Calculated properties

Q: What does GGA-PBEsol give for trigonal LaMgP2Pt2 [P-3m1]?
A: The density of states within about 0.2 eV of the Fermi level is 0.270 states/eV per atom, the shear modulus (Hill average) is 35.28 GPa, the Young's modulus (Hill average) is 95.94 GPa, the elastic constant C11 is 243.5 GPa, the elastic constant C12 is 139.9 GPa and the elastic constant C13 is 67.10 GPa.